First-principles data

NH2 adsorbate on a clean InAs(110) substrate, associative (non-dissociative) adsorption at 0.64 nm⁻²; HSE06-D3//r²SCAN+rVV10 (remark: the same calculation in r2SCAN+rVV10 missed its lab check); adsorption energy, negative when adsorption is favourable -1.44 eV
alpha-alumina [R-3c], Mg–C complex (Mg_Al–C_Al), charge state -1, C1 symmetry; PBEsol at r²SCAN's lattice; interatomic distance d_C–O from the defect C, averaged over 3 adjacent O atoms 1.397 angstrom
4H-silicon carbide, vanadium dopant on a Si site neighboring a F dopant on a C site, 4H polytype, charge 0, spin 1, on the hexagonal site of Si and the quasi-cubic site of C, about Cs symmetry, nucleus: Si with 4 C at 1.87 to 1.90 Å, 3.16 Å from the atom with the most spin, mean of 2 alike; DFT-HSE06 (remark: the isotropic part lacks core polarization); smallest-magnitude principal value of the ²⁹Si hyperfine tensor -7.95 MHz; median-magnitude eigenvalue of A(²⁹Si) -8.11 MHz; ²⁹Si A-tensor eigenvalue of greatest magnitude -10.1 MHz
indium gallium oxide (amorphous, 2 In per 1 Ga), O atom (bonded to 1 In and 2 Ga at 1.87 to 2.37 Å), quenched structure 5, no defects; LAK on r²SCAN geometries (remark: such values missed their lab check; a learned potential made the glass); ¹⁷O quadrupole coupling constant (C_Q) 5.59 MHz
(110) surface of MgF2, ligand transfer F* + SiCl(CH3)3 → Cl* + SiF(CH3)3, which hands Cl to a top Mg atom (originally bonded to 5 F), 1.58 nm² supercell; RPBE//r²SCAN+rVV10 (remark: not checked against measurements); ΔE_min of the bound states found relative to the separated reactants -0.16 eV
gaseous LiH, name: lithium hydride; binary-encounter-Bethe (BEB) theory on G0W0 levels//ωB97X-D3(BJ) (remark: not checked against measurements); total electron-impact ionization cross section Q_ion(8 eV) 0.0315 Å²; total electron-impact ionization cross section Q_ion(10 eV) 0.843 Å²; total electron-impact ionization cross section Q_ion(12 eV) 1.55 Å²; total electron-impact ionization cross section Q_ion(15 eV) 2.33 Å²; total electron-impact ionization cross section Q_ion(20 eV) 3.09 Å²; total electron-impact ionization cross section Q_ion(30 eV) 3.62 Å²
MoO(OH)I2* → MoO2I2* + H* on Mo(111); rev-vdW-DF2 (remark: this method missed its lab check); forward activation barrier from the adsorbed reactant 1.17 eV
C dangling bond (backed by three Si, a C adatom over a second-layer C) near the interface of SiO2 on the polar faces of 4H-SiC (model 2), 0.5 Å into the amorphous SiO2 from interface 1, the Si face, (0001), of 4H-SiC against SiO2, total charge 0, reaction: C• + H2 → C-H + H; DFT-HSE06 (remark: one path at one site in one model; the released atom ends up bonded, not free; this method missed its lab check); relative energy of the initial state (zero: separated neutral dangling bond and H2 gas molecule) 0.50 eV; apparent reaction barrier measured from the isolated neutral dangling bond and gaseous H2 0.71 eV; formation energy of the final state from the neutral dangling bond and gas-phase H2 -2.23 eV
interstitial Ni impurity in hydrogenated silicon carbonitride dielectric (amorphous SiCN:H, [H] = 21 at.%), q = 0, mean over supercells; HSE06 on r²SCAN geometries (remark: not checked against measurements; the glass is a bond-switching model; the guest binds to a flaw of the glass in some cells); migration energy barrier to a distance of 10 Å, referenced to the lowest site 2.24 eV
Zr on B's site in free-standing monolayer h-BN; dielectric-dependent range-separated hybrid r²SCAN (remark: the electrons may not be bound; the conduction band edge is a weakly bound state; such values missed their lab check); charge-state transition level (−/0) under the CBM 1.14 eV
(2×1) Ge(100) with one hydrogen atom chemisorbed on each atom of the surface dimers, etch step (*Ge)2(*GeH)Ge(OH) + HF(g) → (*Ge)2GeF(OH) + *GeH2 (HF breaking the Ge-Ge dimer bond), cell area 1.28 nm²; transition-state theory on rev-vdW-DF2//r²SCAN+rVV10 (remark: r2SCAN+rVV10 missed its lab check on barriers); base-10 logarithm of the reaction rate in s⁻¹ per unoccupied site, starting from the gaseous reactant at 1 Torr and 25 °C -9.5; base-10 logarithm of the reaction rate in s⁻¹ per unoccupied site, starting from the gaseous reactant at 1 Torr and 250 °C -4.2; base-10 logarithm of the reaction rate in s⁻¹ per unoccupied site, starting from the gaseous reactant at 1 Torr and 600 °C -1.3; base-10 logarithm of the first-order rate constant in s⁻¹ for reaction of the adsorbed reactant at 25 °C -9.4; base-10 logarithm of the first-order rate constant in s⁻¹ for reaction of the adsorbed reactant at 250 °C 0.2; base-10 logarithm of the first-order rate constant in s⁻¹ for reaction of the adsorbed reactant at 600 °C 5.3
SiHCl3(ads) on (Co,Si)-terminated CoSi(100) with preadsorbed Co (20.5 nm⁻²), supercell area of 1.17 nm²; optB88-vdW//rev-vdW-DF2 (remark: the same calculation in rev-vdW-DF2 missed its lab check on clean surfaces; it may split as it lands; a pose with a barely broken bond is lower; an adsorbed state may be short-lived; it binds differently on the clean surface); coverage-induced change in adsorption energy from the clean surface (positive if weaker) 0.46 eV
AlH(CH3)2* → AlH(CH3)* + CH3* step on a mixed Al/Rh-terminated RhAl(110) slab carrying 3.0 co-adsorbed PF3 per nm², supercell area of 1.01 nm²; r²SCAN+rVV10//rev-vdW-DF2 (remark: the same calculation in rev-vdW-DF2 missed its lab check on clean surfaces' barriers; the layer rearranges into a higher form than its reference, and a lower one may exist; the clean surface's value is doubtful); change in apparent activation energy relative to the clean surface, both measured from the gas phase 0.21 eV
monoclinic gallium oxide, F–Be complex (F_O–Be_Ga), charge state 0, Ga site with 4 O neighbours at 1.84–1.87 Å and O site with 3 Ga neighbours at 1.84–1.94 Å; DFT-r2SCAN; QTAIM charge of a single O atom 3.7 Å away from the defect centre -1.30 e; average partial charge from Bader analysis of 2 oxygen atoms 3.8 Å away from the defect center -1.31 e
tetragonal Ti2CN [I41/amd], Nb dopant on a Ti site (Nb_Ti), ordered alloy; DFT-r2SCAN (remark: not checked against measurements); solution energy of Nb relative to bulk Nb and bulk Ti 1.14 eV
indium gallium oxide (amorphous, 3 In per 1 Ga), O atom (bonded to 3 In and 1 Ga; to 3 In without the defect; 3.20 Å from the defect) at interstitial H (charge -1; as a hydroxyl; nearest metals In at 2.6 Å, In at 2.6 Å, In at 2.9 Å, In at 3.2 Å and In at 3.5 Å); DFT-r2SCAN (remark: not checked against measurements; a learned potential made the glass; metals trap two of the electrons, and in HSE06 such forms are almost never as stable as charge +1; without the cell's charged background, about 0.2 eV higher per unit of positive charge; with the core hole its sign may differ); O 1s XPS binding energy shift (initial-state approximation) referenced to the mean of all O sites in the defect-free film -0.19 eV; defect-induced initial-state shift in the O 1s binding energy of the same atom -0.13 eV